Computed values

CCSD(T)//ωB97X-D3(BJ) gives Br⁻ formation from gaseous TiCl2Br2 by electron-induced ion-pair dissociation, leaving TiCl2Br⁺ (remark: not checked against measurements; some of this molecule's thresholds have a large triples correction) a thermochemical threshold E_th(0 K) of 8.78 eV.
r²SCAN-D4//ωB97X-D3(BJ) predicts that the gas-phase ion-pair formation e⁻ + TiHF3 → TiHF2⁺ + F⁻ + e⁻ (remark: not checked against measurements) has a thermochemical threshold E_th(0 K) of 11.65 eV.
ωB97M-V//ωB97X-D3(BJ) predicts that the gas-phase dissociative electron attachment e⁻ + SnCl(NMe2) → SnCl⁻ + NMe2 (remark: not checked against measurements) has a thermochemical threshold E_th(0 K) of 1.42 eV.
r²SCAN-D4//ωB97X-D3(BJ) predicts that the process e⁻ + WF3(NH2) → WF3 + NH2⁻ (dissociative attachment, gas phase) (remark: not checked against measurements; a ground state's spin is unsure) has a thermochemical threshold E_th(0 K) of 3.17 eV.
CCSD(T)//ωB97X-D3(BJ) predicts that the gas-phase ion-pair formation e⁻ + MoO(Me-amd) → MoO⁺ + Me-amd⁻ + e⁻ (Me-amd: N,N'-dimethylacetamidinato) (remark: not checked against measurements; some of this molecule's thresholds have a large triples correction; a ground state's spin is unsure) has a thermochemical threshold E_th(0 K) of 10.36 eV.
PBE0-D3(BJ)//ωB97X-D3(BJ) gives the Hf(NH3) + Cl⁺ + 2e⁻ channel in the electron ionization of gas-phase HfCl(NH3) (remark: not checked against measurements) a thermochemical threshold E_th(0 K) of 18.50 eV.
CCSD(T)//ωB97X-D3(BJ) predicts that the Li⁺ + OH⁻ ion-pair channel in electron collisions with gas-phase Li(OH) (remark: not checked against measurements) has a thermochemical threshold E_th(0 K) of 8.03 eV.
B2GP-PLYP-D3(BJ)//ωB97X-D3(BJ) predicts that the gas-phase dissociative ionization e⁻ + AgCl(PMe3) → Ag(PMe3) + Cl⁺ + 2 e⁻ (remark: not checked against measurements) has a thermochemical threshold E_th(0 K) of 17.42 eV.
B2GP-PLYP-D3(BJ)//ωB97X-D3(BJ) gives dissociative electron attachment to gas-phase (ZnF2)2 yielding ZnF2⁻ and ZnF2 (remark: not checked against measurements) a thermochemical threshold E_th(0 K) of 0.42 eV.
CCSD(T)//ωB97X-D3(BJ) predicts that the gas-phase dissociative electron attachment e⁻ + GeH3(NHMe) → GeH3⁻ + NHMe (remark: not checked against measurements) has a thermochemical threshold E_th(0 K) of 1.70 eV.
PBE0-D3(BJ)//ωB97X-D3(BJ) predicts that the gas-phase ion-pair formation e⁻ + MoH2F3 → MoHF3⁺ + H⁻ + e⁻ (remark: not checked against measurements) has a thermochemical threshold E_th(0 K) of 10.62 eV.
ωB97M-V//ωB97X-D3(BJ) predicts that the gas-phase dissociative ionization e⁻ + CoCp(CO)(PH3) → Co(CO)(PH3) + Cp⁺ + 2 e⁻ (remark: not checked against measurements) has a thermochemical threshold E_th(0 K) of 11.55 eV.
ωB97M-V//ωB97X-D3(BJ) predicts that dissociative electron attachment to gas-phase GeFCl3 yielding F⁻ and GeCl3 (remark: not checked against measurements) has a thermochemical threshold E_th(0 K) of 1.73 eV.
ωB97M-V//ωB97X-D3(BJ) gives the gas-phase dissociative ionization e⁻ + MoCl2(NCMe)2 → MoCl(NCMe)2 + Cl⁺ + 2 e⁻ (NCMe: acetonitrile) (remark: not checked against measurements) a thermochemical threshold E_th(0 K) of 17.63 eV.
PBE0-D3(BJ)//ωB97X-D3(BJ) predicts that the gas-phase ion-pair formation e⁻ + iPr-amd → CH3CHNC(CH3)NCH(CH3)2⁺ + CH3⁻ + e⁻ (parent molecule: the neutral radical of the N,N'-diisopropylacetamidinato ligand) (remark: not checked against measurements) has a thermochemical threshold E_th(0 K) of 9.03 eV.
CCSD(T)//ωB97X-D3(BJ) gives the gas-phase ion-pair formation e⁻ + S2 → S⁺ + S⁻ + e⁻ (parent molecule: disulfur) (remark: not checked against measurements) a thermochemical threshold E_th(0 K) of 12.51 eV.
ωB97M-V//ωB97X-D3(BJ) gives the electron-induced ion-pair dissociation of gaseous Mo(CO)5(OH2) into CO⁺ and Mo(CO)4(OH2)⁻ (remark: not checked against measurements) a thermochemical threshold E_th(0 K) of 14.55 eV.
ωB97M-V//ωB97X-D3(BJ) gives the gas-phase dissociative ionization e⁻ + InMeCl2 → InCl2 + CH3⁺ + 2 e⁻ (remark: not checked against measurements) a thermochemical threshold E_th(0 K) of 12.44 eV.
r²SCAN-D4//ωB97X-D3(BJ) gives the gas-phase dissociative electron attachment e⁻ + VOCl3 → VOCl2⁻ + Cl (remark: not checked against measurements) a thermochemical threshold E_th(0 K) of 1.11 eV.
B2GP-PLYP-D3(BJ)//ωB97X-D3(BJ) gives the ZnBr + Br⁺ + 2e⁻ channel in the electron ionization of gas-phase ZnBr2 (remark: not checked against measurements) a thermochemical threshold E_th(0 K) of 15.44 eV.
r²SCAN-D4//ωB97X-D3(BJ) predicts that dissociative electron attachment to gas-phase CoCl(CO)2 yielding Cl⁻ and Co(CO)2 (remark: not checked against measurements; the double hybrid and the other functionals disagree) has a thermochemical threshold E_th(0 K) of 0.33 eV.
r²SCAN-D4//ωB97X-D3(BJ) gives the reaction GeH(SiH3)(g) + e⁻ → Ge(SiH3)⁻(g) + H(g) (remark: not checked against measurements) a thermochemical threshold E_th(0 K) of 0.99 eV.
PBE0-D3(BJ)//ωB97X-D3(BJ) gives the gas-phase dissociative electron attachment e⁻ + SiF(NMe2)3 → SiF(NMe2)2⁻ + NMe2 (remark: not checked against measurements) a thermochemical threshold E_th(0 K) of 2.93 eV.
r²SCAN-D4//ωB97X-D3(BJ) predicts that the gas-phase dissociative ionization e⁻ + PCl2(NHMe) → PCl2⁺ + NHMe + 2 e⁻ (remark: not checked against measurements) has a thermochemical threshold E_th(0 K) of 11.72 eV.
ωB97M-V//ωB97X-D3(BJ) gives the gas-phase dissociative ionization e⁻ + Ge(allyl)Me3 → Ge(allyl)Me2 + CH3⁺ + 2 e⁻ (remark: not checked against measurements) a thermochemical threshold E_th(0 K) of 13.15 eV.
r²SCAN-D4//ωB97X-D3(BJ) gives the gas-phase dissociative electron attachment e⁻ + RhCp(C2Me2) → Rh(C2Me2) + Cp⁻ (C2Me2: 2-butyne) (remark: not checked against measurements) a thermochemical threshold E_th(0 K) of 2.13 eV.
CCSD(T)//ωB97X-D3(BJ) gives dissociative electron attachment to gas-phase Si(OH)2 producing Si(OH)⁻ and OH (remark: not checked against measurements) a thermochemical threshold E_th(0 K) of 4.96 eV.
B2GP-PLYP-D3(BJ)//ωB97X-D3(BJ) predicts that the WO2 + F⁺ + 2e⁻ channel in the electron ionization of gas-phase WO2F (remark: not checked against measurements) has a thermochemical threshold E_th(0 K) of 23.60 eV.
PBE0-D3(BJ)//ωB97X-D3(BJ) gives dissociative electron attachment to gas-phase WCl4Br yielding Br⁻ and WCl4 (remark: not checked against measurements) a thermochemical threshold E_th(0 K) of -1.08 eV.
ωB97M-V//ωB97X-D3(BJ) predicts that the gas-phase dissociative electron attachment e⁻ + nPr → C2H5 + CH2⁻ (parent molecule: propyl radical) (remark: not checked against measurements) has a thermochemical threshold E_th(0 K) of 3.54 eV.
ωB97M-V//ωB97X-D3(BJ) gives the gas-phase EI fragmentation FSO3H + e⁻ → [SO2(OH)]⁺ + F + 2e⁻ (parent molecule: fluorosulfonic acid) (remark: not checked against measurements) a thermochemical threshold E_th(0 K) of 14.11 eV.
r²SCAN-D4//ωB97X-D3(BJ) predicts that the gas-phase EI fragmentation GeBr3I + e⁻ → [GeBr3]⁺ + I + 2e⁻ (remark: not checked against measurements) has a thermochemical threshold E_th(0 K) of 10.51 eV.